Computed values

r2SCAN+D3(BJ) gives RbTlAu2I4 (I222) a harmonic mean of the directional hole effective masses of 3.320 m₀.
r²SCAN gives orthorhombic indium orthovanadate (+1.6% strain applied along the [100] axis) a static relative permittivity of 9.0.
HSE06 predicts that TlYTe2 (R3m) (with the lattice vectors of TlBiTe2) has a theoretical bandgap of 1.22 eV.
r²SCAN gives In5N4 (R-3m) (on the lattice of Sc5N4) a density of states N(E) averaged over approximately E_F ± 0.2 eV of 0.062 states/eV per atom.
AM05 predicts that Mo3Mn (Cmmm) has a net spin moment of 0.40 Bohr magnetons per atom.
HSE06 predicts that Ca2CrSbO6 (C2/m) has an atomic volume of 11.5 A^3/atom.
r2SCAN+D3(BJ)-ATM gives Ba2LuWO6 (C2/m) a density of states N(E) averaged over approximately E_F ± 0.2 eV of 0.301 states/eV per atom.
r²SCAN predicts that ZnAlAsS (R3m) (biaxial ε_∥ = +1%, (10-10) plane) has a unit cell dimension c of 19.26 Å, a mass per unit volume of 3.840 g cm⁻³, an average nearest-neighbor distance of 2.368 Å, a shortest Al–neighbor distance in the first coordination shell of 2.320 Å, a longest Al bond length in the first coordination shell of 2.423 Å and a relative change in the (10-10) interplanar spacing of -0.682 %.